We ran r²SCAN on CuZr₂Mg (P4/mmm, #123) and found that its formation enthalpy is 0.0 eV per atom.